Simulation summary

According to optB88-vdW//rev-vdW-DF2, N₂(ads) → 2 N(ads) on mixed-terminated (Al/Ir) IrAl(110) (remark: the same calculation in rev-vdW-DF2 missed its lab check; a much lower path may exist) has an activation barrier relative to the adsorbed reactant of 2.84 eV and an energy of the activated complex relative to the reactant in the gas phase of 2.29 eV.
At the r2SCAN ΔSCF on r2SCAN+rVV10 geometries level, a C atom (bonded to 3 H and In, and to Ti of the surface) of intact adsorbed InMe3 on clean C54 TiSi₂(001) surface (coverage 0.64 per nm²) (remark: its lab check passed, but had no case like this; the thin slab distorts; the surface is metastable, as it has a lower form; at best metastable, as a reacted form is lower) shows an E_B(C 1s) (E_F = 0, calibrated to one experimental line) of 283.57 eV.
According to ωB97M(2)//PBE0-D3(BJ), the gas-phase reaction AlH2 → AlH + H (remark: not checked against measurements) has a BDE at 298 K of 198.2 kJ mol⁻¹.
At the ωB97M-V/SMD//B3LYP-D4 with no outer waters level, [Cu(HO₂)(H₂O)₄]⁺(aq) (square pyramidal, doublet, ligand bound by 1 O, protonated at O; ligand, in any protonation state: peroxide) shows a Cu IAO atomic charge of 1.39 e, a HO₂ ligand charge (IAO) of -0.67 e, an average IAO charge per water ligand of 0.07 e, a highest IAO charge on any H atom of 0.441 e and a spin density condensed to the copper atom of 0.70.
At the ωB97M-V//ωB97X-D3(BJ) level, gaseous SiHF2Cl (name: chlorodifluorosilane) (remark: the ion is at best metastable) shows an electron affinity (adiabatic) of -0.19 eV.
At the scalar-relativistic MP2 level, an isolated system of one neutral boron atom and one neutral molybdenum atom (lowest electronic state found, relative to the separate atoms) (remark: not checked against measurements) shows an interaction potential at an internuclear distance of 1.5 Å of -0.911 eV and an interaction potential at an internuclear distance of 1.6 Å of -1.692 eV.
According to DFT-PBEsol, the [001]-axis Σ29(730) STGB in fcc-Cu (remark: not checked against measurements) has a W_sep of 2.93 J/m2.
According to r2SCAN+rVV10, HfCl4 adsorbed on hydroxylated anatase TiO2(001), with 4.7 terminal OH per nm² (coverage 0.78 per nm², intact) (remark: the real surface's reconstruction is left out) has a surface deformation energy of 3.57 eV, a molecular deformation energy on adsorption of 2.65 eV, an adsorbate-surface interaction energy E_int at the adsorbed geometry of -7.76 eV, a nonlocal dispersion contribution to the adsorption energy of -0.68 eV, a ΔE_ZPE on adsorption of 0.03 eV and a harmonic wavenumber of the highest-frequency adsorbate mode of 375 cm-1.
According to transition-state theory on r2SCAN+rVV10, MoCl5 adsorbed on a full inhibitor layer of butylamine (bound by BuNH2 → C4H10N* + ½ H2; 5.9 per nm²) on bare Mo(110) (1.54 nm² cell, gas at 10 Pa) (remark: not checked against measurements; each molecule is taken to wait as the bound ion; it binds more strongly between the inhibitors; the adsorbed precursor is ionized, so this holds only at about one per cell; with estimated vibrations) has a log10 of the equilibrium site occupancy (fraction of sites) by the intact molecule at 400 °C, neglecting reactions of -1.4.
According to spin-polarized r2SCAN+rVV10 on geometries relaxed without spin, a wurtzite AlN(0001) film sandwiched between Ti-terminated TiN(111) electrodes under short-circuit conditions (6 cation planes thick, rock-salt TiN strained to fit the film, abrupt single-domain model) (remark: the same calculation in r2SCAN+rVV10 missed its lab check; the film is so thin that its interfaces distort its middle; sensitive to spin; includes any change in the interface's bonding) has a Φ_n(P away from electrode) − Φ_n(P toward electrode) of -0.16 eV.
At the harmonic transition-state theory on RPBE//rev-vdW-DF2 level, the reaction Ti(N(CH3)2)2(NH)Cl2* → Ti(N(CH3)2)2(NH)Cl* + Cl* on N/Ti-terminated TiN(100) shows a lg(k_fwd/s⁻¹) at 200 °C of 8.3, a lg(k_fwd/s⁻¹) at 300 °C of 9.1, a lg(k_fwd/s⁻¹) at 400 °C of 9.7 and a log10 of the reverse rate coefficient in s⁻¹ per surface site at 300 °C, for unit coverages of the reacting species of 6.4.
At the ωB97M-V/SMD//B3LYP-D4 level, the fourth transition state in the aqueous cleavage of the Si-N bond of Si(NH2)2(OH)-N(SiH3)2 (a cluster model of silicon nitride) by HF (3 further explicit waters, etchant at 1 mol/L, associative path; at this point: H transfer) shows a Wiberg bond order between the central Si and the leaving N of 0.47, an IAO partial charge of the central Si of 1.79 e and an IAO partial charge of the leaving nitrogen atom of -1.17 e.
At the PBEsol (partly with r2SCAN force constants) + T-matrix and Boltzmann transport level, a substitutional Cu atom (Cu_Ge) in Ge (charge -3, no free-carrier scattering, 1e20 defects/cm³) (remark: the same calculation in r2SCAN missed its lab check on dopants that give free carriers; from a small supercell, whose images affect the defect strongly; the host's gap nearly or wholly closes in this functional; sensitive to a small gap between the defect's levels) shows a lattice contribution to thermal conductivity at 300 K including boundary scattering with L_b = 20 nm of 5.72 W/m·K, a lattice contribution to thermal conductivity at 300 K including boundary scattering with L_b = 100 nm of 10.6 W/m·K and a lattice contribution to thermal conductivity at 300 K including boundary scattering with L_b = 1000 nm of 17.8 W/m·K.
According to transition-state theory on optB88-vdW//r2SCAN+rVV10, the reaction N-H* + Mo(NMe2)4 → N-Mo(NMe2)3* + HNMe2 (Mo(NMe2)4 = tetrakis(dimethylamido)molybdenum) at a full inhibitor layer of acetic acid (bound by AcOH + NH2* → C2H3O2* + NH3; 4.3 per nm²), less one molecule per cell, on amorphous Si₃N₄ surface with 4.3 NH₂ nm⁻² and 4.3 NH nm⁻² (1.16 nm² cell, gas at 10 Pa) (remark: not checked against measurements; its edge-sharing tetrahedra may be unusually reactive; its electronic state is in doubt; one patch of a glass that a learned potential made; the slab has a lower form; with estimated vibrations) has a log10 of the net turnover frequency in s⁻¹ at 150 °C, neglecting competing reactions of -13.2, a log10 of the net turnover frequency in s⁻¹ at 250 °C, neglecting competing reactions of -11.6 and a log10 of the net turnover frequency in s⁻¹ at 350 °C, neglecting competing reactions of -10.5.
At the ωB97M-V//ωB97X-D3(BJ) level, the gas-phase dissociation HfCl(OMe)2⁻ → HfCl(OMe)⁻ + OCH3 (remark: not checked against measurements) shows an energy change on dissociation at 0 K of 4.85 eV.
At the DFT-r2SCAN level, the 11 non-hydroxyl O atoms (those within 4 Å of the defect) at interstitial H (charge +1; as a hydroxyl; nearest metals Zn at 2.4 Å, Zn at 2.5 Å, In at 2.6 Å, Ga at 2.6 Å and In at 2.7 Å) in amorphous In-Ga-Zn oxide (In:Ga:Zn = 1:3:2) (remark: not checked against measurements; a learned potential made the glass; without the cell's charged background, about 0.2 eV higher per unit of positive charge) shows an average initial-state O 1s BE shift vs. the same atoms in the defect-free cell of 0.07 eV.
At the RPBE on rescaled rev-vdW-DF2 geometries level, near-surface H out-diffusion in Rh(100) (1.7 H atoms/nm², from its most stable site 2.15 to 4.3 Å deep to that up to 2.15 Å deep) shows an overall electronic energy barrier (w/o ZPVE) of 0.43 eV.
At the PBE0-D3(BJ)//ωB97X-D3(BJ) level, the gas-phase dissociative electron attachment e⁻ + Ta(NtBu)(NEtMe)2 → Ta(NtBu)(NEtMe) + NEtMe⁻ (remark: not checked against measurements) shows a thermodynamic threshold energy at 0 K of 3.42 eV.
At the LC-ωPBE-D3(BJ)/SMD//B3LYP-D4 with no outer waters level, the aqueous conversion of [Sr(C2H4O7P2)(H2O)5]²⁻ (distorted square antiprismatic, singlet, ligand bound by 1 alcohol OH and 2 phosphoryl O, protonated at coordinated alcohol O) to [Sr(C2H5O7P2)(OH)(H2O)6]²⁻ (square antiprismatic, singlet, ligand bound by 1 phosphoryl O, protonated at alcohol O and phosphoryl O) (balanced by liquid water; ligand, in any protonation state: 1-hydroxyethane-1,1-diphosphonate) (remark: not checked against measurements) shows a standard Gibbs energy change (ΔG°, 25 °C) of 49.4 kJ mol⁻¹.
At the r2SCAN with HSE06 band edges level, interstitial Mg in tetragonal PbTiO3 in P4mm (with the pure elements as reservoirs) (remark: a lower state may be missing; not checked against measurements) shows a defect formation energy at mid-gap of -1.32 eV and an energetically most favorable charge state, Fermi level halfway between VBM and CBM of 2 e.
According to ωB97X-D3(BJ), the transition state of the gas-phase reaction Si(CH3)2(N(CH3)2)2 + cyclo[NHSiH2NHSiH2] → Si(CH3)2(N(CH3)2)(NHSiH2NHSiH2N(CH3)2) (singlet path; second reactant: a molecular model of a silazane ring of two Si; surface modeled: silicon nitride) has an imaginary frequency magnitude of 160 cm-1 and a net Hirshfeld charge on the first reactant moiety of 0.10 e.
According to r2SCAN+rVV10, tetragonal (P42/nmc) HfO₂:Ca with Ca at a cation-site fraction of 3.12% and compensating V_O at an O-site fraction of 1.56% (clamped to the polar phase's (111) plane at +3% biaxial strain, in its own lowest orientation, one quasi-random Hf31CaO63 cell) (remark: not checked against measurements; the tetragonal cell is distorted, and is tetragonal only on average) has a mean optical dielectric constant of 4.67.
According to HSE06 on r2SCAN+rVV10 geometries, Y-substituted Pbca ZrO₂ (antipolar orthorhombic), Y/(all cations) = 6.25%, compensating O vacancy site fraction = 1.56% (clamped to the polar phase's (111) plane at +3% biaxial strain, in its own lowest orientation, one quasi-random Zr30Y2O63 cell) (remark: not checked against measurements) has a ΔE relative to the m-phase film of 50.9 meV per formula unit.
According to TASK on r2SCAN geometries, B-doped Ge (Fd-3m, 3.4×10²⁰ cm⁻³, 0.781 at.% substitutional B) (periodic array of neutral dopants, at the undoped r2SCAN lattice, no spin-orbit coupling, conduction band edge taken at L) (remark: not checked against measurements) has a number of delocalised holes introduced per dopant of 1.